Calculated properties

## Ir3Sn2Bi (P-62m)
r2SCAN results
r2SCAN resistivity of a square wire of width 8 nm at 300 K: 8.6 uOhm cm

## NiNbCaLi2Na3As4 (P1)
HSE06 results
calculated band gap: 1.04 eV

## lithium manganese boride LiMn2B7 (Pm)
r2SCAN results
calculated band gap: 0.00 eV

## HfRu2Ir2Ga3 (I-42d)
r2SCAN+rVV10 results
density: 14.15 g/cc
energy relative to competing phases: -23 meV atom⁻¹
cohesive energy Ec: 6.23 eV atom⁻¹
DOS at EF: 0.18 per eV per atom